Computed values

DFT-PBEsol run on MgAg₂MnO₄ (space group P2/m, no. 10) finished: volume = 11.6 Å^3/atom
DFT (r2SCAN) run on Be₂Si₂P₃As (space group Fmm2, no. 42), P1 ordered phase, 67% dissimilar pairs finished: volume = 17.2 Å^3/atom
rev-vdW-DF2 run on RhSeSO₈ (space group Cm, no. 8), at 2 GPa finished: reflectance at 589 nm = 16.34 %, optical constant n at 589 nm = 2.327, k at 589 nm = 0.239, optical constant n at 193 nm = 1.514, k at 193 nm = 0.789
hybrid DFT (HSE06) run on CsCl-type SrTe (space group Pm3̄m, no. 221), at 3 GPa finished: electron band mass = 0.34 m0